DFT results

Calculations on C$_2$H$_5$(ads) on Ru(10$\bar{1}$1) with rev-vdW-DF2 yield a shortest adsorbate-to-substrate C–Ru bond distance of 2.17 Å, a shortest adsorbate-to-substrate H–Ru bond distance of 1.93 Å, a max. C-H bond length (adsorbate) of 1.17 Å and an internal C-C bond length of the adsorbate of 1.54 Å.